First-principles data

Crystal  Space group  Case  Method  Remark  Result
Hf3TaAl2C2  P3m1  neutral vacant hafnium site (Va_Hf) (site 1 of 3), 32-atom cell, μi = μi(pure element)  HSE06  doubtful: it includes the strain energy of another functional's geometry  ΔEf 4.9 eV
In2Ga4P5As  P3m1  -  EV93  doubtful  average high-frequency dielectric constant 9.749; long-wavelength index of refraction (isotropic average) 3.122
PbAl2ZrO6  R3  neutral zirconium-on-aluminum antisite defect (Zr_Al) (site 1 of 2), 70-atom cell, μi = μi(pure element)  PBEsol  -  ΔEf 0.8 eV
Sc2Ga3AlN6  P2/m  neutral Ga vacancy (site 2 of 2), 24-atom cell  PBEsol  doubtful: it relaxed to a cell whose proportions differ from the given one's by over 8%  cell spin magnetic moment 2.277 μ_B; maximum site-projected spin moment 0.234 μ_B
Sr3Ta2O8  R-3m  neutral Sr vacancy (4-fold site), 52-atom cell  PBEsol  -  cell spin magnetic moment 2 μ_B
Ag2CdSiS3Se  Cm  (010) surface, 11.7 Å film  HSE06  -  computed minimum vertical band gap 2.319 eV
nickel orthovanadate  Cmce  hafnium on the vanadium site (Hf_V), 1 out of 4  MS1  -  cell spin magnetic moment 11 μ_B; maximum site-projected spin moment 1.645 μ_B
Mg2ZnSSe2  Cmc21  (100)-oriented surface, 18.5 Å thick film  HSE06  -  γ_surf 0.5 J/m^2